Calculated properties

interstitial H in amorphous Ga-Zn oxide (Ga:Zn = 1:2), 156-atom sample no. 5 by HSE06 (relaxed in HSE06) + transition-state theory with r²SCAN prefactors (remark: a learned potential made the glass; the activation energy is too high, to judge by measurements) → diffusion activation energy of the defect (charge state +1, 100–400 °C) 1.37 eV, log D0 (base 10, D0 in cm²/s) from the Arrhenius relation D = D0 exp(-Ea/kT), q = +1, 100 to 400 °C -1.8
stack of α-In2Se3 (fourfold side down), α-In2Se3 (fourfold side up) and α-In2Se3 (fourfold side down) (bottom to top) in AbBcA CaBbC AbBcA stacking, stacking listed bottom to top, anions in uppercase by HSE06 on r²SCAN+rVV10 geometries (remark: not checked against measurements) → calculated bandgap 1.19 eV
Al(CH3)2Cl* → Al(CH3)Cl* + CH3* on Al/Co-terminated CoAl(110) by harmonic transition-state theory on r²SCAN+rVV10//rev-vdW-DF2 (remark: the same calculation in rev-vdW-DF2 missed its lab check on barriers; it probably has a faster way to split; the slab's lower magnetic state isn't used) → log10 k_fwd (s⁻¹) at 200 °C 11.2, log10 k_fwd (s⁻¹) at 300 °C 11.3, log10 k_fwd (s⁻¹) at 400 °C 11.4, log10 of the backward rate constant in site⁻¹ s⁻¹ at 300 °C and unit coverages 3.9, log₁₀ of the surface reaction probability per collision from the gas phase at 300 °C 0.0
hcp Ti(0001)/fcc Al(111) interface, stacking listed from the bottom, up to 2% strain, close-packed rows aligned by r²SCAN (remark: this method missed its lab check; an idealized interface) → W_adh, Al on Ti 3.66 J/m²
gas-phase reaction GaH2(NiPr2) → GaH + HNiPr2 by ωB97M(2)//PBE0-D3(BJ) (remark: not checked against measurements) → one-step enthalpic barrier at 298 K 245.5 kJ mol⁻¹
amorphous InGaZnO_x (In/Ga/Zn molar ratio 5/1/3), O atom (neighbours In at 2.07 Å (which has 5 O), In at 2.09 Å (6 O), In at 2.20 Å (6 O); 3.6 Å from the defect) at an O vacancy (charge 0; the missing O was bonded to 2 In, 1 Ga and 1 Zn; nearest metals In at 1.6 Å, In at 2.0 Å, Zn at 2.5 Å, Ga at 2.8 Å and Zn at 3.6 Å) by HSE06 on r²SCAN geometries (remark: such values missed their lab check; a learned potential made the glass) → ¹⁷O QCC (C_Q) 3.43 MHz, quadrupole asymmetry parameter η 0.58
indium gallium zinc oxide (space group P2/m), defect pair of lithium at the zinc position and an indium vacancy defect, ordered cation arrangement, at the In site with 6 O nearest neighbours, mean distance 2.19 Å, net magnetization 1 μB in charge state -1 and 2 μB in charge state -2, metastable structure in charge state -1 by r²SCAN (remark: may be a broken-symmetry spin state; one charge is never the lowest (negative U); from an extrapolated curve; such values missed their lab check) → ΔE_rel at q = -1, initial geometry q = -2 0.30 eV, Huang–Rhys factor on the q = -1 potential energy surface, starting from the q = -2 structure 5.3
GaAs (space group F-43m), C on Ga's site at the As core of the 90° Shockley partial, Burgers vector 1/6⟨112⟩, line along ⟨110⟩, glide plane (111), core structure: glide set, with the double-period reconstruction, one defect per 16.0 Å of line by HSE06 on r²SCAN geometries (remark: the same calculation in r2SCAN missed its lab check in Si; the core shifts or is rebuilt, so it depends on the defects' spacing; includes the potential of a charged line, which depends on the cell) → segregation energy from the bulk (charge state +1) to the dislocation core (charge state -1), Fermi level at mid-gap, sign chosen so that positive means attraction 0.76 eV, defect–dislocation binding energy for q = +1, positive for attraction 0.44 eV, defect–dislocation binding energy for q = -1, positive for attraction 1.80 eV
amorphous InGaZnO_x (In/Ga/Zn molar ratio 3/1/2), In atom (with a share of the trapped electrons; neighbours O at 2.07, 2.13, 2.27 and 2.34 Å; nearest metal In at 2.97 Å; 1.72 Å from the defect) at an O vacancy (charge 0; the missing O was bonded to 4 In; nearest metals In at 1.7 Å, In at 2.1 Å, In at 2.2 Å, In at 2.4 Å and Ga at 3.4 Å) by LAK on r²SCAN geometries (remark: such values missed their lab check, which had only other elements; a learned potential made the glass; includes a lasting rearrangement of the glass; the sign means little, as η is near 1) → ¹¹⁵In nuclear quadrupole coupling constant (C_Q) -308 MHz, quadrupole asymmetry parameter η 0.88
gas-phase dissociative ionization e⁻ + SnMe3(OCH2CF3) → SnMe3⁺ + OCH2CF3 + 2 e⁻ by B2GP-PLYP-D3(BJ)//ωB97X-D3(BJ) (remark: not checked against measurements) → thermochemical onset at 0 K 10.10 eV
unsupported 8-cation-layer (110) slab cleaved from ferroelectric o-HfO2 (Pca21), polar axis [001], HCl-covered surfaces (3 HCl/36 Å² each) by r²SCAN+rVV10 (remark: not checked against measurements; some molecules are loosely bound and turn easily; sensitive to the arrangement of H) → interlayer spacing between cation layers 7 and 8 (numbered from the surface with the higher vacuum level) 1.612 Å
amorphous Si3N4 film surface with NH2 and NH site densities of 4.3 and 4.3 nm⁻², respectively, reaction [C4H10N]H* + Hf(NMe2)4 → [C4H10N]Hf(NMe2)3* + HNMe2 (Hf(NMe2)4 = tetrakis(dimethylamido)hafnium) at a full inhibitor layer of butylamine (bound by BuNH2 → C4H11N*; 1.7 per nm²), less one molecule per cell,, A = 1.16 nm², P = 10 Pa by transition-state theory on HSE06-D3(BJ)//r²SCAN+rVV10 (remark: not checked against measurements; its edge-sharing tetrahedra may be unusually reactive; one patch of a glass that a learned potential made; the slab has a lower form; with estimated vibrations) → lg(r_net / s⁻¹) per site, competing pathways excluded, T = 150 °C 0.9, lg(r_net / s⁻¹) per site, competing pathways excluded, T = 250 °C -0.5, lg(r_net / s⁻¹) per site, competing pathways excluded, T = 350 °C -1.5
MoOBr4_ads → MoOBr3_ads + Br_ads on silicon-terminated tetragonal MoSi2(112) by harmonic transition-state theory on r²SCAN+rVV10//rev-vdW-DF2 (remark: the same calculation in rev-vdW-DF2 missed its lab check on barriers; the surface itself rearranges; further bonds break past the saddle) → log10 k_fwd (s⁻¹) at 200 °C 11.1, log10 k_fwd (s⁻¹) at 300 °C 11.4, log10 k_fwd (s⁻¹) at 400 °C 11.6
gas-phase dissociative electron attachment e⁻ + pyrrole → C4H4N⁻ (SMILES C1=C[N]C=C1) + H by CCSD(T)//ωB97X-D3(BJ) (remark: not checked against measurements) → thermochemical onset at 0 K 1.88 eV
zincite (zinc monoxide), palladium at the zinc position, net magnetization 2 μB (q = +2), 3 μB (q = +1) by DD-r²SCAN (remark: a lower electronic state was found; from an extrapolated curve; such values missed their lab check) → ΔE_rel at q = +2, initial geometry q = +1 1.52 eV
Cu(111) (clean surface), Si atom (bonded to O and 3 C) of intact adsorbed SiMe3(OMe), adsorbate coverage of 1.14 per nm² by PBEsol ΔSCF on r²SCAN+rVV10 geometries (remark: its lab check passed, but had no case like this; the hole is probably overscreened in this small cell) → Si 2p3/2 core-level binding energy relative to EF (calibrated against one experimental peak) 101.07 eV
fluorite-type cobalt disilicide (space group Fm-3m), copper–vacancy pair moving on the cobalt sublattice, path: the lowest for long-range travel by GGA-PBEsol (remark: a rival form or path lies close; not checked against measurements) → lowest eigenvalue of the saddle-point elastic dipole tensor relative to the orientation-averaged ground state (positive for lattice expansion) 2.1 eV, second-largest eigenvalue of the migration dipole tensor P_sad − ⟨Pgs⟩, ground state averaged over its orientations, positive sign for dilation 5.9 eV, ΔP_max, largest principal elastic dipole of the transition state after subtracting the orientation-averaged ground-state dipole (positive for dilatation of the crystal) 6.9 eV
gaseous ScI, name: scandium monoiodide by ωB97M-V//ωB97X-D3(BJ) (remark: a ground state's spin is unsure) → energy change on structural relaxation of the cation after vertical ionization -0.02 eV, energy of the relaxed anion relative to the anion at the neutral geometry -0.11 eV
bare C54-TiSi2(001), tricarbonyl(trimethylenemethane)ruthenium adsorbed on a full inhibitor layer of acetic acid (bound by AcOH → C2H3O2* + H*; 3.2 per nm²), less one molecule per cell,, 1.57 nm² cell by transition-state theory on optB88-vdW//r²SCAN+rVV10 (remark: not checked against measurements; its electronic state is in doubt; the slab has a lower form; with estimated vibrations) → lg(k_des/s⁻¹), molecular desorption, T = 150 °C 10.6, lg(k_des/s⁻¹), molecular desorption, T = 250 °C 12.3
gas-phase dissociative ionization e⁻ + Sn(tBu)(NMe2)3 → Sn(NMe2)3 + tBu⁺ + 2 e⁻ by B2GP-PLYP-D3(BJ)//ωB97X-D3(BJ) (remark: not checked against measurements) → thermochemical onset at 0 K 8.95 eV
the gas-phase reaction MoOF4 + Si(CH3)(OSiH3)3 → MoO(CH3)F3 + SiF(OSiH3)3, second reactant: a molecular model of a methyl; surface modeled: a low-k organosilicate by transition-state theory with Eckart tunneling on ωB97M-V//ωB97X-D3(BJ) (ωB97X-V for some structures) (remark: not checked against measurements; another of the model's groups binds in the highest saddle, which may lie too low) → log10 of the reaction efficiency k/k_coll at 100 °C in the high-pressure limit -27.6, log10 of the reaction efficiency k/k_coll at 200 °C in the high-pressure limit -23.2, log10 of the reaction efficiency k/k_coll at 300 °C in the high-pressure limit -20.2, log10 of the reaction efficiency k/k_coll at 400 °C in the high-pressure limit -18.1
aqueous-phase Nb–O bond scission by HF + H3O⁺ in the Nb2O5 model cluster NbO(OH)2-ONbO(OH)2, 3 additional explicit water molecules, 1 M pre-associated etchant, alternative to the lowest pathway found, incoming group binds to the metal first by ωB97M-V/SMD//B3LYP-D4 (remark: this method missed its lab check; the metal has fewer neighbors than in many solids, so may react far more easily than its film; the metal may hold too few waters; ωB97M-V's barriers on metals are below measured ones; forms with a further bridge, which can be much lower, were left out) → Gibbs free energy barrier at 25 °C (largest rise from the reactants or any preceding minimum) 53.6 kJ mol⁻¹
amorphous SiO2 surface bearing 4.1 OH groups per nm², reaction O-H* + Hf(OiPr)4 → O-Hf(OiPr)3* + iPrOH (Hf(OiPr)4 = tetraisopropoxohafnium) at a full inhibitor layer of acetic acid (bound by AcOH + OH* → C2H3O2* + H2O; 3.4 per nm²), less one molecule per cell,, 1.45 nm² periodic slab model by r²SCAN+rVV10 (remark: an unconfirmed saddle; one patch of a glass that a learned potential made; the slab has a lower form) → transition-state H-O distance of the reacting pairs, shorter of the two 1.15 Å, longer active H-O distance in the transition state 1.28 Å, transition-state Hf-O distance of the reacting pairs, shorter of the two 2.10 Å, longer active Hf-O distance in the transition state 2.34 Å
substitutional N at the O site in amorphous In2O3, O site, first coordination shell in the undefected structure: 3 In at 2.02, 2.10, 2.16 Å by HISS (remark: a learned potential made the glass; not checked against measurements, and a related check on crystals missed; a single hole may be bound too weakly; one site in one model) → (1+/0) CTL below the CBM 1.14 eV, (0/1−) CTL below the CBM 0.06 eV, (1+/0) CTL above the VBM 1.93 eV, (0/1−) CTL above the VBM 3.02 eV